Relaxed structures from a DFT study of C on Si's site near the interface of nitrided SiO2 on the polar faces of 4H-SiC

They can include metastable forms and reference structures, such as a clean host or a free molecule. Learned potentials proposed many of the starting structures, and made any amorphous part.

A periodic cell (C84H3N13O62Si121, charge -3, net moment 1 μB), relaxed in r2SCAN:
283
Lattice="11.0972 0 0 -0.4268 11.089 0 -0.4669 -0.38 26.8402" pbc="T T T"
C 7.955 0.67 0.601
N -0.02 0.264 0.831
C 2.077 2.129 0.758
C 10.082 3.022 0.796
C 1.247 5.058 0.828
C 6.261 6.494 0.792
C 3.268 7.343 0.793
N 8.055 8.697 0.806
N 9.2 5.879 0.921
Si -0.152 6.405 0.853
N 5.333 9.612 0.924
N 5.008 1.421 0.97
N 7.087 3.632 0.991
N 4.185 4.315 1.01
N 2.463 10.337 1.015
C 0.254 8.2 1.225
Si 9.77 1.167 1.301
Si 5.025 7.895 1.33
Si 7.095 9.955 1.261
Si 1.54 0.403 1.399
Si 6.694 1.92 1.365
Si 3.762 2.633 1.39
Si 0.747 3.372 1.421
Si 8.782 4.224 1.412
Si 7.995 7.134 1.356
Si 4.126 10.806 1.416
Si 5.827 4.79 1.451
Si 2.927 5.551 1.457
Si 2.027 8.669 1.458
C -0.35 9.05 2.016
C 9.685 1.171 3.24
C 7.138 10.051 3.23
C 1.6 0.423 3.318
C 6.725 1.89 3.274
C 3.725 2.625 3.302
C 0.745 3.36 3.304
C 8.841 4.131 3.304
C 5.862 4.854 3.333
C 2.887 5.594 3.33
C -0.099 6.315 3.329
C 7.995 7.066 3.288
C 5.022 7.805 3.255
C 10.156 9.256 3.299
C 4.166 10.779 3.319
C 2.081 8.553 3.353
Si 8.848 10.522 3.818
Si 6.306 0.17 3.898
Si 3.302 0.906 3.926
Si 0.303 1.634 3.891
Si 8.426 2.395 3.884
Si 5.44 3.119 3.913
Si 2.451 3.86 3.918
Si 10.569 4.636 3.887
Si 7.573 5.361 3.918
Si 4.592 6.094 3.919
Si 1.57 6.819 3.903
Si 9.716 7.497 3.896
Si 6.742 8.317 3.865
Si 3.763 9.044 3.931
Si 0.787 9.789 3.929
C 6.301 0.169 5.821
C 3.312 0.904 5.837
C 0.315 1.634 5.809
C 8.427 2.38 5.804
C 5.447 3.12 5.82
C 2.457 3.86 5.824
C 10.561 4.585 5.819
C 7.573 5.347 5.826
C 4.596 6.089 5.826
C 1.611 6.82 5.835
C 9.702 7.558 5.823
C 6.72 8.302 5.803
C 3.753 9.037 5.844
C 0.76 9.765 5.839
C 8.864 10.5 5.764
Si 1.599 0.402 6.418
Si 9.705 1.132 6.388
Si 6.728 1.889 6.423
Si 3.74 2.631 6.423
Si 0.741 3.362 6.41
Si 8.854 4.109 6.405
Si 5.871 4.851 6.426
Si 2.887 5.593 6.421
Si -0.111 6.323 6.397
Si 8.002 7.072 6.422
Si 5.025 7.808 6.436
Si 2.037 8.535 6.44
Si 10.137 9.276 6.41
Si 7.156 10.021 6.404
Si 4.169 10.762 6.438
C 1.599 0.394 8.315
C 9.702 1.127 8.294
C 6.722 1.888 8.335
C 3.747 2.631 8.321
C 0.75 3.361 8.318
C 8.841 4.112 8.303
C 5.863 4.845 8.337
C 2.893 5.585 8.323
C -0.118 6.33 8.308
C 7.996 7.065 8.34
C 5.012 7.798 8.347
C 10.134 9.283 8.331
C 7.145 10.017 8.326
C 2.025 8.534 8.359
C 4.157 10.755 8.351
Si -0.105 -0.082 8.941
Si 8.001 0.651 8.942
Si 2.047 2.107 8.902
Si 10.106 2.861 8.874
Si 7.147 3.618 8.945
Si 1.176 5.119 8.898
Si 9.285 5.827 8.937
Si 8.428 8.793 8.947
Si 5.013 1.394 8.954
Si 4.159 4.352 8.959
Si 6.29 6.568 8.958
Si 3.304 7.301 8.97
Si 0.306 8.043 8.956
Si 5.438 9.518 8.959
Si 2.444 10.26 8.968
C 10.096 2.856 10.739
C 2.055 2.092 10.776
C 1.176 5.128 10.775
C -0.1 -0.074 10.863
C 7.999 0.654 10.857
C 5.004 1.389 10.863
C 7.149 3.618 10.857
C 4.158 4.35 10.884
C 9.283 5.821 10.858
C 6.286 6.564 10.869
C 3.291 7.292 10.893
C 0.29 8.04 10.884
C 8.425 8.8 10.857
C 5.426 9.505 10.875
C 2.434 10.252 10.895
Si 0.742 3.357 11.166
Si 8.876 4.084 11.449
Si 8.001 7.067 11.448
Si 1.599 0.417 11.511
Si 9.718 1.165 11.451
Si 6.712 1.893 11.457
Si 3.714 2.621 11.477
Si 5.874 4.842 11.494
Si 2.854 5.562 11.501
Si -0.111 6.298 11.496
Si 4.997 7.771 11.51
Si 1.995 8.518 11.501
Si 10.128 9.303 11.485
Si 7.131 10.019 11.469
Si 4.151 10.748 11.477
C 0.74 3.348 12.897
C 6.692 1.9 13.336
C 8.005 7.076 13.322
C 9.732 1.191 13.363
C 3.693 2.628 13.397
C 8.908 4.068 13.383
C 5.908 4.847 13.422
C 2.828 5.523 13.448
C 4.975 7.74 13.447
C 1.974 8.508 13.398
C 10.118 9.334 13.406
C 7.118 10.027 13.367
C 4.143 10.731 13.378
C 1.596 0.437 13.518
C -0.121 6.273 13.464
Si 0.364 1.859 13.92
Si 2.219 3.756 13.909
Si -0.368 4.404 13.919
Si 7.667 5.348 13.938
Si 6.261 0.175 13.964
Si 3.337 0.904 14.025
Si 8.412 2.377 13.951
Si 5.426 3.139 14.006
Si 9.684 7.603 13.963
Si 6.707 8.28 13.992
Si 3.691 9.003 13.952
Si 8.811 10.574 13.966
Si 4.551 5.977 14.073
Si 1.573 6.755 14.094
Si 0.721 9.767 14.085
C 0.743 3.322 15.22
H 6.726 8.272 15.475
O 8.387 2.206 15.598
O 7.954 5.471 15.556
O 3.492 8.966 15.581
O 8.557 10.757 15.608
N 6.3 0.417 15.716
O 3.632 0.972 15.658
O 4.519 5.675 15.717
N 9.513 7.799 15.677
N 5.367 3.1 15.771
N 0.734 9.457 15.841
N 1.634 6.825 15.88
Si 7.92 0.766 16.22
Si 5.052 1.465 16.315
H 0.728 3.299 16.309
Si 2.13 8.468 16.309
Si 8.99 6.348 16.433
Si 4.99 4.486 16.739
O 10.355 5.466 16.71
Si -0.624 8.796 16.711
Si 0.609 6.28 17.182
O 6.129 5.157 17.678
O 8.218 6.815 17.744
O 0.019 7.701 17.74
O 7.903 0.869 17.802
O 2.568 8.472 17.841
O 9.739 9.698 17.837
O 4.895 1.512 17.934
O 3.911 3.923 17.859
Si 6.885 6.317 18.499
O 1.165 5.659 18.591
O 5.948 7.63 18.679
O 0.304 0.627 18.823
Si 3.997 2.584 18.792
O 2.515 1.983 19.027
Si 10.01 10.466 19.23
Si 7.617 0.379 19.311
O 6.044 10.305 19.331
Si 2.462 8.854 19.394
O 2.097 10.428 19.462
Si 1.713 0.734 19.628
Si 5.543 8.795 19.737
O 9.013 -0.224 19.807
O 7.477 5.665 19.834
Si 0.705 6.34 20.036
O 3.954 8.743 19.988
O 1.421 7.823 20.095
O 7.406 1.73 20.164
O 4.644 2.805 20.24
O 10.165 6.154 20.167
O -0.385 9.785 20.554
Si 8.791 5.477 20.769
O 8.937 3.857 20.97
O 6.239 8.36 21.112
O 1.335 0.86 21.207
O 1.317 5.593 21.327
Si 7.907 2.67 21.412
Si 5.12 2.605 21.781
O 6.539 3.376 21.932
Si 0.149 10.642 21.861
O 8.367 6.223 22.11
O 7.521 10.356 22.127
O 5.446 1.067 22.173
O 8.589 1.744 22.544
Si 6.517 9.149 22.49
O 10.434 -0.039 22.774
O 3.956 3.097 22.755
O 1.205 9.876 22.805
Si 8.878 0.221 23.046
Si 1.201 5.67 22.951
O 5.161 9.751 23.101
O -0.331 5.81 23.396
Si 5.212 0.174 23.517
O 1.8 4.299 23.512
Si 7.576 6.574 23.463
O 7.165 8.123 23.501
O 6.274 5.635 23.646
O 2.035 6.901 23.561
O 3.639 0.221 23.771
Si 3.132 3.591 24.06
Si 1.991 10.343 24.168
O 4.429 7.22 24.506
O 8.506 -0.203 24.564
O 8.569 6.445 24.682
O 6.066 0.662 24.803
O 4.123 4.607 24.815
Si 9.956 5.671 24.815
Si 5.186 5.823 24.833
Si 2.869 7.489 24.817
O 2.579 9.055 24.898
O 2.593 2.452 25.044
O 9.618 4.125 25.022
O 1.49 0.088 25.157
O -0.087 2.054 25.249
O 8.194 2.108 25.36
Si 7.527 0.645 25.589
Si 1.387 1.596 25.764
Si 9.63 2.728 25.805
O -0.358 6.304 26.021
O 5.996 5.925 26.2
O 2.523 6.754 26.203
H 0.964 4.554 26.592

A periodic cell (C84H3N13O62Si121, net moment 2 μB), relaxed in r2SCAN:
283
Lattice="11.0972 0 0 -0.4268 11.089 0 -0.4669 -0.38 26.8402" pbc="T T T"
C 7.973 0.642 0.562
C 2.05 2.035 0.728
C 3.246 7.271 0.697
C 10.112 2.886 0.809
C 1.234 4.941 0.809
C 6.251 6.429 0.764
N 8.069 8.573 0.773
C 9.233 9.265 0.764
N 5.013 1.371 0.946
N 5.347 9.55 0.888
N 7.062 3.556 0.978
N 4.171 4.253 0.971
N 9.144 5.697 0.983
N 2.512 10.306 0.983
N -0.437 11.041 1.121
Si -0.211 6.11 1.159
Si 4.989 7.825 1.287
Si 7.022 9.973 1.266
Si 1.66 0.354 1.446
Si 9.729 1.109 1.352
Si 6.676 1.869 1.369
Si 3.758 2.574 1.377
Si 0.766 3.266 1.425
Si 8.731 4.053 1.437
Si 5.804 4.724 1.441
Si 2.92 5.485 1.41
Si 7.946 6.918 1.398
Si 2.075 8.635 1.402
Si 4.157 10.774 1.402
C 10.085 9.79 1.646
C -0.107 6.362 3.092
C 9.676 1.153 3.248
C 4.997 7.77 3.202
C 10.157 9.377 3.156
C 7.145 10.015 3.184
C 1.635 0.414 3.316
C 6.722 1.851 3.263
C 3.727 2.598 3.274
C 0.748 3.34 3.285
C 8.825 4.078 3.299
C 5.858 4.823 3.304
C 2.88 5.566 3.274
C 7.984 7.051 3.254
C 2.037 8.538 3.275
C 4.171 10.746 3.288
Si 10.55 4.603 3.84
Si 1.59 6.811 3.842
Si 9.714 7.596 3.772
Si 6.299 0.14 3.899
Si 3.327 0.887 3.939
Si 0.307 1.619 3.905
Si 8.411 2.36 3.915
Si 5.438 3.09 3.912
Si 2.458 3.836 3.908
Si 7.564 5.326 3.919
Si 4.583 6.062 3.899
Si 6.708 8.292 3.852
Si 3.744 9.021 3.895
Si 0.76 9.781 3.897
Si 8.833 10.524 3.869
C 10.56 4.609 5.745
C 9.709 7.57 5.706
C 6.294 0.146 5.797
C 3.313 0.889 5.821
C 0.307 1.625 5.791
C 8.421 2.367 5.8
C 5.444 3.103 5.799
C 2.457 3.845 5.791
C 7.565 5.338 5.795
C 4.585 6.072 5.788
C 1.588 6.804 5.753
C 6.706 8.291 5.762
C 3.732 9.017 5.795
C 0.738 9.757 5.783
C 8.84 10.498 5.767
Si 1.594 0.391 6.409
Si 9.697 1.126 6.405
Si 6.719 1.871 6.428
Si 3.739 2.617 6.423
Si 0.74 3.362 6.39
Si 8.848 4.106 6.389
Si 5.86 4.837 6.419
Si 2.876 5.578 6.397
Si -0.121 6.334 6.369
Si 8.001 7.068 6.384
Si 5.008 7.791 6.42
Si 2.018 8.522 6.41
Si 10.127 9.273 6.396
Si 7.139 10.005 6.415
Si 4.16 10.741 6.433
C 1.592 0.379 8.287
C 9.698 1.117 8.281
C 6.714 1.874 8.315
C 3.741 2.621 8.299
C 0.739 3.358 8.276
C 8.842 4.106 8.268
C 5.858 4.836 8.308
C 2.883 5.579 8.282
C -0.127 6.328 8.259
C 7.999 7.06 8.29
C 5.005 7.787 8.311
C 2.015 8.521 8.313
C 10.127 9.27 8.296
C 7.136 10.003 8.307
C 4.152 10.739 8.325
Si -0.109 -0.095 8.934
Si 7.994 0.639 8.94
Si 5.005 1.381 8.948
Si 2.039 2.097 8.887
Si 10.102 2.853 8.865
Si 7.143 3.607 8.932
Si 4.151 4.345 8.946
Si 1.168 5.114 8.878
Si 9.28 5.821 8.92
Si 6.288 6.56 8.937
Si 0.3 8.034 8.942
Si 8.424 8.782 8.937
Si 3.297 7.291 8.953
Si 5.43 9.505 8.954
Si 2.438 10.246 8.956
C 2.049 2.082 10.749
C 10.093 2.848 10.716
C 1.171 5.121 10.745
C -0.103 -0.088 10.842
C 7.995 0.643 10.836
C 4.998 1.378 10.842
C 7.147 3.61 10.83
C 9.281 5.814 10.828
C 6.287 6.557 10.838
C 8.423 8.789 10.834
C 4.153 4.343 10.857
C 3.288 7.282 10.863
C 0.287 8.028 10.857
C 5.422 9.494 10.853
C 2.43 10.239 10.869
Si 0.738 3.349 11.155
Si 9.716 1.155 11.44
Si 6.707 1.885 11.447
Si 8.874 4.077 11.439
Si 8 7.058 11.44
Si 1.595 0.406 11.504
Si 3.71 2.613 11.466
Si 5.873 4.834 11.48
Si 2.85 5.554 11.492
Si -0.114 6.289 11.489
Si 4.995 7.761 11.497
Si 1.991 8.505 11.492
Si 10.126 9.29 11.48
Si 7.128 10.008 11.46
Si 4.147 10.736 11.469
C 0.741 3.34 12.88
C 9.732 1.181 13.341
C 6.691 1.893 13.317
C 8.005 7.066 13.307
C 7.118 10.017 13.348
C 3.693 2.62 13.377
C 8.907 4.06 13.361
C 5.91 4.84 13.399
C 2.83 5.513 13.435
C -0.122 6.262 13.448
C 4.974 7.73 13.423
C 1.973 8.493 13.381
C 10.118 9.32 13.394
C 4.142 10.72 13.361
C 1.597 0.425 13.498
Si 0.364 1.849 13.904
Si 8.412 2.368 13.934
Si 2.219 3.746 13.897
Si -0.369 4.393 13.907
Si 7.668 5.339 13.932
Si 3.689 8.99 13.941
Si 6.261 0.168 13.953
Si 3.338 0.896 14.013
Si 5.428 3.135 13.997
Si 9.681 7.59 13.967
Si 6.706 8.272 13.979
Si 8.811 10.563 13.953
Si 4.558 5.97 14.065
Si 1.571 6.739 14.097
Si 0.723 9.752 14.08
C 0.74 3.31 15.202
O 7.958 5.458 15.548
H 6.719 8.264 15.46
O 3.64 0.974 15.64
O 8.393 2.2 15.575
O 3.491 8.946 15.567
O 8.56 10.748 15.59
N 6.306 0.415 15.698
O 4.556 5.682 15.708
N 9.508 7.779 15.682
N 5.378 3.106 15.76
N 0.74 9.434 15.831
N 1.635 6.8 15.882
Si 7.927 0.762 16.204
Si 5.06 1.467 16.302
H 0.724 3.283 16.291
Si 2.137 8.443 16.309
Si 8.992 6.322 16.446
Si 5.012 4.494 16.743
O 10.365 5.45 16.72
Si -0.62 8.782 16.71
Si 0.615 6.263 17.206
O 6.129 5.158 17.727
O 0.032 7.695 17.742
O 7.913 0.871 17.785
O 3.914 3.926 17.842
O 8.229 6.76 17.774
O 2.591 8.425 17.839
O 9.751 9.695 17.832
O 4.905 1.514 17.919
Si 6.875 6.339 18.537
O 1.147 5.663 18.644
O 5.95 7.665 18.677
O 0.287 0.643 18.839
Si 3.997 2.584 18.765
O 2.516 1.981 18.994
Si 10.006 10.468 19.224
Si 7.616 0.38 19.287
O 6.029 10.328 19.329
Si 2.468 8.845 19.38
O 2.079 10.414 19.402
Si 1.722 0.731 19.594
Si 5.537 8.821 19.738
O 9.002 -0.237 19.801
O 7.417 5.81 19.96
O 3.95 8.761 20.008
O 10.108 6.218 20.108
Si 0.651 6.384 20.059
O 1.432 7.829 20.119
O 7.397 1.725 20.154
O 4.633 2.799 20.226
O -0.389 9.789 20.559
Si 8.79 5.509 20.768
O 8.909 3.879 20.88
O 6.242 8.408 21.126
O 1.4 0.843 21.194
Si 7.906 2.692 21.363
O 1.086 5.684 21.464
Si 5.119 2.594 21.752
Si 0.188 10.645 21.837
O 6.535 3.367 21.931
O 7.565 10.404 22.148
O 5.439 1.052 22.159
O 8.595 6.109 22.251
O 8.634 1.808 22.516
Si 6.592 9.17 22.49
O 3.955 3.085 22.747
O 10.499 0.009 22.778
O 1.231 9.862 22.803
Si 8.943 0.29 23.006
Si 1.268 5.782 23.064
O 5.272 9.758 23.211
O 2.376 6.893 23.446
O 7.329 8.141 23.45
Si 5.255 0.187 23.516
Si 7.736 6.592 23.514
O 1.8 4.346 23.55
O 6.403 5.683 23.684
O 3.689 0.198 23.823
O -0.039 6.164 23.939
Si 3.154 3.628 24.031
Si 2.023 10.322 24.149
O 8.588 -0.067 24.565
O 4.591 7.285 24.738
O 6.101 0.768 24.791
O 4.173 4.653 24.762
Si 5.286 5.819 24.834
O 8.639 6.539 24.835
Si 2.995 7.502 24.802
O 2.587 9.039 24.926
O 1.509 0.079 25.14
O 2.619 2.498 25.061
O -0.077 2.059 25.239
Si 10.061 5.917 25.191
O 8.221 2.261 25.368
O 9.869 4.32 25.363
Si 7.562 0.763 25.526
Si 1.42 1.597 25.696
Si 9.689 2.791 25.823
O 2.474 6.703 26.125
O 6.099 5.786 26.222
H 0.873 4.503 26.561
O -0.548 6.622 26.595

A periodic cell (C84H3N13O62Si121, charge +2), relaxed in HSE06:
283
Lattice="11.0972 0 0 -0.4268 11.089 0 -0.4669 -0.38 26.8402" pbc="T T T"
C 7.982 0.641 0.565
C 2.048 2.02 0.728
C 6.242 6.424 0.74
C 3.22 7.257 0.66
C 10.115 2.872 0.814
C 1.231 4.92 0.81
N 8.131 8.593 0.82
N 5.011 1.37 0.949
N 5.353 9.554 0.897
N 7.055 3.548 0.984
N 4.163 4.247 0.977
N 9.139 5.662 0.984
N 2.502 10.276 0.99
C 9.252 9.086 1.076
N 10.639 11.003 1.105
Si -0.22 6.068 1.173
Si 5.015 7.823 1.313
Si 6.982 10.049 1.312
Si 9.71 1.127 1.367
Si 6.672 1.873 1.382
Si 3.749 2.571 1.387
Si 0.765 3.25 1.435
Si 8.725 4.019 1.449
Si 5.793 4.71 1.447
Si 2.91 5.457 1.418
Si 7.937 6.826 1.412
Si 4.174 10.799 1.409
Si 1.646 0.363 1.458
Si 2.328 8.662 1.504
C 10.123 9.826 1.718
C -0.116 6.359 3.087
C 9.675 1.154 3.25
C 7.98 7.06 3.238
C 4.989 7.772 3.207
C 10.159 9.393 3.201
C 7.143 10.019 3.193
C 1.626 0.414 3.312
C 6.716 1.851 3.264
C 3.723 2.598 3.273
C 0.745 3.339 3.288
C 8.818 4.075 3.3
C 5.853 4.827 3.3
C 2.876 5.567 3.27
C 2.002 8.527 3.262
C 4.162 10.748 3.282
Si 9.713 7.582 3.801
Si 6.29 0.152 3.919
Si 0.301 1.627 3.923
Si 8.403 2.362 3.931
Si 5.432 3.092 3.922
Si 2.453 3.832 3.92
Si 10.542 4.594 3.853
Si 7.557 5.319 3.929
Si 4.576 6.056 3.913
Si 1.575 6.781 3.856
Si 6.703 8.293 3.87
Si 3.762 9.033 3.922
Si 0.759 9.802 3.932
Si 8.822 10.545 3.91
Si 3.32 0.897 3.951
C 10.553 4.608 5.742
C 1.579 6.803 5.746
C 9.7 7.569 5.706
C 6.284 0.145 5.797
C 3.304 0.889 5.817
C 0.3 1.624 5.792
C 8.414 2.365 5.8
C 5.438 3.104 5.795
C 2.451 3.845 5.788
C 7.558 5.341 5.79
C 4.578 6.072 5.784
C 6.699 8.292 5.759
C 3.716 9.016 5.791
C 0.733 9.756 5.787
C 8.83 10.5 5.777
Si 1.588 0.395 6.424
Si 9.691 1.13 6.422
Si 6.711 1.874 6.439
Si 3.734 2.62 6.432
Si 0.734 3.363 6.4
Si 8.841 4.107 6.398
Si 5.854 4.836 6.428
Si 2.871 5.576 6.407
Si -0.13 6.33 6.38
Si 7.993 7.066 6.398
Si 5.002 7.786 6.43
Si 2.006 8.516 6.428
Si 10.117 9.272 6.412
Si 7.129 10.006 6.431
Si 4.149 10.745 6.445
C 1.585 0.378 8.283
C 9.691 1.117 8.28
C 6.707 1.874 8.31
C 3.735 2.621 8.292
C 0.733 3.358 8.271
C 8.834 4.107 8.261
C 5.851 4.836 8.302
C 2.877 5.58 8.275
C -0.134 6.329 8.253
C 7.992 7.061 8.285
C 4.997 7.789 8.304
C 2.008 8.52 8.309
C 10.121 9.27 8.292
C 7.127 10.003 8.304
C 4.143 10.738 8.319
Si -0.116 -0.094 8.942
Si 7.987 0.641 8.945
Si 2.034 2.097 8.889
Si 10.094 2.855 8.866
Si 7.136 3.608 8.936
Si 1.162 5.115 8.879
Si 9.273 5.82 8.925
Si 6.281 6.559 8.941
Si 0.292 8.033 8.949
Si 8.416 8.783 8.942
Si 4.998 1.382 8.952
Si 4.145 4.345 8.951
Si 3.29 7.29 8.958
Si 5.423 9.504 8.959
Si 2.431 10.246 8.963
C 2.044 2.08 10.739
C 10.085 2.848 10.705
C 1.165 5.123 10.734
C -0.109 -0.088 10.834
C 7.988 0.644 10.828
C 4.991 1.378 10.832
C 7.141 3.61 10.82
C 4.147 4.344 10.848
C 9.275 5.814 10.819
C 6.28 6.557 10.828
C 0.28 8.028 10.848
C 8.416 8.79 10.824
C 5.414 9.493 10.844
C 3.281 7.281 10.854
C 2.423 10.238 10.86
Si 0.732 3.349 11.14
Si 9.71 1.156 11.437
Si 6.7 1.886 11.442
Si 8.868 4.076 11.437
Si 7.994 7.058 11.435
Si 1.589 0.406 11.506
Si 3.703 2.614 11.463
Si 5.867 4.834 11.478
Si 2.844 5.553 11.492
Si -0.12 6.287 11.489
Si 4.988 7.76 11.496
Si 1.984 8.504 11.488
Si 10.119 9.29 11.479
Si 7.121 10.009 11.457
Si 4.14 10.736 11.466
C 0.734 3.341 12.859
C 9.728 1.181 13.327
C 6.684 1.895 13.303
C 8.904 4.059 13.346
C 8 7.067 13.292
C 7.109 10.018 13.334
C 4.136 10.72 13.347
C 3.686 2.623 13.363
C 5.907 4.84 13.386
C 2.824 5.511 13.422
C -0.128 6.261 13.434
C 4.968 7.728 13.409
C 1.966 8.491 13.366
C 10.111 9.32 13.381
C 1.59 0.426 13.482
Si 6.255 0.171 13.942
Si 0.359 1.851 13.885
Si 8.407 2.367 13.922
Si 2.209 3.745 13.88
Si -0.373 4.391 13.892
Si 7.666 5.34 13.92
Si 3.681 8.989 13.928
Si 8.802 10.564 13.942
Si 3.334 0.898 14
Si 5.421 3.136 13.989
Si 9.676 7.589 13.958
Si 6.7 8.272 13.966
Si 4.553 5.967 14.057
Si 1.565 6.739 14.087
Si 0.717 9.75 14.067
C 0.734 3.307 15.172
H 6.714 8.267 15.444
O 7.965 5.459 15.528
O 3.48 8.945 15.547
O 3.638 0.978 15.618
O 8.388 2.198 15.558
O 8.547 10.75 15.571
N 6.299 0.422 15.679
N 5.371 3.11 15.746
O 4.554 5.675 15.692
N 9.504 7.777 15.668
N 0.733 9.429 15.807
N 1.633 6.8 15.864
Si 7.919 0.764 16.188
Si 5.053 1.472 16.285
H 0.717 3.277 16.259
Si 2.127 8.443 16.289
Si 8.998 6.316 16.432
Si 5.014 4.496 16.736
O 10.374 5.447 16.69
Si -0.62 8.777 16.693
Si 0.614 6.261 17.188
O 6.129 5.164 17.716
O 0.031 7.69 17.722
O 7.905 0.87 17.767
O 3.923 3.928 17.838
O 8.241 6.738 17.764
O 2.576 8.441 17.818
O 9.771 9.698 17.818
O 4.899 1.516 17.9
Si 6.887 6.332 18.53
O 1.143 5.664 18.629
O 5.977 7.663 18.682
O 0.294 0.644 18.836
Si 3.997 2.582 18.751
O 2.52 1.981 18.988
Si 10.014 10.47 19.209
Si 7.623 0.374 19.267
O 6.039 10.323 19.325
Si 2.472 8.847 19.36
O 2.081 10.413 19.412
Si 1.728 0.731 19.584
Si 5.542 8.82 19.724
O 9.007 -0.243 19.78
O 7.432 5.809 19.958
Si 0.657 6.388 20.039
O 3.955 8.754 19.979
O 10.12 6.213 20.111
O 1.439 7.827 20.102
O 7.409 1.711 20.15
O 4.63 2.784 20.22
O -0.39 9.8 20.556
Si 8.803 5.501 20.756
O 8.918 3.874 20.879
O 6.221 8.419 21.134
O 1.407 0.85 21.186
Si 7.915 2.686 21.345
O 1.086 5.702 21.464
Si 5.129 2.588 21.733
Si 0.194 10.658 21.819
O 6.544 3.356 21.919
O 5.44 1.051 22.169
O 7.589 10.394 22.157
O 8.623 6.092 22.256
O 8.634 1.81 22.517
Si 6.604 9.171 22.484
O 10.517 0.019 22.784
O 3.983 3.085 22.753
O 1.233 9.881 22.805
Si 8.962 0.296 22.988
Si 1.286 5.784 23.049
O 5.308 9.766 23.245
O 2.397 6.891 23.443
O 7.344 8.136 23.444
Si 5.268 0.19 23.517
O 1.826 4.354 23.541
Si 7.773 6.598 23.504
O 6.445 5.685 23.71
O 3.708 0.189 23.856
Si 3.176 3.634 24.016
O 0.014 6.166 23.99
Si 2.026 10.329 24.139
O 8.61 -0.042 24.567
O 6.104 0.779 24.806
O 4.188 4.662 24.768
Si 5.299 5.825 24.815
O 8.679 6.571 24.841
O 4.601 7.291 24.751
Si 3.01 7.519 24.777
O 2.567 9.039 24.936
O 2.628 2.522 25.071
O 1.526 0.085 25.158
Si 10.092 5.941 25.21
O -0.065 2.08 25.253
O 8.226 2.283 25.391
O 9.886 4.351 25.431
Si 7.571 0.785 25.496
Si 1.434 1.609 25.677
Si 9.699 2.805 25.823
O 2.498 6.729 26.131
O 6.096 5.82 26.227
H 0.863 4.481 26.564
O -0.539 6.648 26.657
